First-principles data

At the r2SCAN+rVV10 level, a neutral Se atom on Ge's site in clean Ge(111)-(2×2) adatom reconstruction (surface cell area 1.66 nm²) shows a mean nearest-neighbour Se–host distance at a threefold site of the top atomic layer of 2.51 Å, a mean Se–host bond length with Se two atomic layers below the topmost layer of 2.56 Å and a mean distance from selenium in the sixth atomic layer to its bonded host neighbours of 2.59 Å.